PBEsol predicts that the (10-10) face of Mn2Ge (P-62m, #189) (5.6 Å thick film) has an average DOS within approximately ±0.2 eV of the Fermi level of 0.837 states/eV per atom, a spin polarization P close to the Fermi level of -13.69 % and a largest atomic spin magnetic moment of 3.198 μB. r2SCAN+SOC predicts that Ni9Ge2As (P4/mmm, #123) (remark: doubtful: the average over energy may be far from the value at the Fermi level itself, and can even change the other way) has an average DOS within approximately ±0.4 eV of the Fermi level of 0.642 states/eV per atom. optB88-vdW predicts that Cd4ZnSe2Te3 (Imm2, #44) has a hole conductivity effective mass (directional harmonic mean) of 0.162 m0. PBEsol gives Mg2Rh3In (Cmmm, #65) an average DOS within approximately ±0.4 eV of the Fermi level of 0.525 states/eV per atom. PBEsol predicts that a Ge-on-As substitution (Ge_As) in tetragonal Cu3AsS4 (1-in-4 replacement) has an average DOS within approximately ±0.4 eV of the Fermi level of 0.322 states/eV per atom. WC predicts that a neutral La interstitial (La_i) in La3CrAlS7 (P63, #173) (relative to the pure elements, supercell of 24 atoms) (remark: doubtful: it includes the strain energy of another functional's geometry) has a formation energy of 1.35 eV. PBEsol predicts that MnRhNiGa (F-43m) (remark: doubtful: the cell is unstable against strain in DFT) has an elastic stiffness coefficient c11 of 175.8 GPa, an elastic stiffness coefficient c12 of 203.0 GPa and an elastic stiffness coefficient c44 of 113.0 GPa. DD-RSH-CAM predicts that Be2Zn4SeTe5 (Cm) has a calculated maximum gap around the Fermi energy of 2.578 eV and a calculated HOMO-LUMO gap of 2.578 eV. PBEsol+DMFT predicts that a neutral S vacancy (site 6 of 7) in W3VS7Se (P3m1) (36-atom cell) has a highest long-lived on-site d-electron moment in the paramagnetic (PM) phase of 0.490 μB and a largest instantaneous d-shell magnetic moment of 1.818 μB. HSE06 predicts that the (010) face of PdSnS (Pca21, #29) (6.1 Å thick film) has a WF of 3.97 eV. MACE-MPA-0 (machine-learned potential) predicts that Cu2ZnIn2SeS4 (Cm, #8) has a bulk modulus of 61 GPa. PBEsol predicts that Ti substituting for Al (next to 6 Al and 8 Ru) in Ru2Al3 (I4/mmm) (1 in 15) has an a of 3.073 Å, a lattice parameter c of 14.34 Å, a mean dopant-site bond length (CN = 14) of 2.792 Å and a ΔV_atom/V_atom of 0.609 %. HSE06 predicts that the (001) face of Ti3Ta2C4 (C2/m, #12) (19.6 Å thick film) has a calculated VBM–CBM gap of 0.00 eV. r2SCAN+D3(BJ) gives a neutral Se-on-S antisite in Hf5SSe9 (P3m1) (60-atom cell) an average outward displacement of the defect's nearest neighbors of 0.035 Å and a largest atomic shift in the host crystal of 0.043 Å. MACE-MPA-0 (machine-learned potential) predicts that Rb6AsBi (P-6m2, #187) has an atomic volume of 48.5 Å3/atom. HSE06 gives the (110) face of Hf2MnRh (Fm-3m, #225) (4.5 Å thick film) (remark: doubtful: it includes the strain energy of another functional's geometry) a surface energy σ of 1.66 J/m^2. r2SCAN+SOC predicts that a neutral In vacancy (site 2 of 3) in In3GaAs4 (P3m1) (32-atom cell) has a calculated HOMO-LUMO gap of 0.000 eV. HLE17 predicts that Pt substituting for Ge in alpha-GeSe (Pnma) (6.25% Pt) has a calculated maximum gap around the Fermi energy of 0.861 eV and a calculated HOMO-LUMO gap of 0.861 eV. In experiments on undoped GeSe (orthorhombic, Pnma), the band gap is 1.16 eV. HSE06 predicts that SrPb4S5 (Immm) has a mass density of 6.679 g/cm³, a mean distance to the closest neighbouring atom of 2.987 Å, an a of 4.230 Å, a lattice parameter b of 5.976 Å, a lattice parameter c of 21.18 Å and an average bond length from S to its 6 closest atoms of 2.991 Å. PBEsol predicts that the (110) face of Cs2NaScH6 (Fm-3m, #225) (9.4 Å thick film) has an electron affinity of 2.48 eV. GLLB-SC predicts that BaGa2Te4 (Cccm, #66) has an effective mass of electrons of 0.27 m0. r2SCAN+SOC predicts that the (110) surface of IrRhAl2 (Fm-3m) (6.3 Å film) has a WF of 4.93 eV. HSE06 gives Sn substituting for B in AlBAs2 (P-4m2) (1 in 8) a calculated maximum gap around the Fermi energy of 1.043 eV and a calculated HOMO-LUMO gap of 0.000 eV. r²SCAN predicts that an In-on-Ir substitution (In_Ir) in BaIrRhCu (R3m, #160) (1-in-8 replacement) has an average DOS within approximately ±0.4 eV of the Fermi level of 0.596 states/eV per atom, a spin polarization P close to the Fermi level of -26.51 % and a largest atomic spin magnetic moment of 0.616 μB.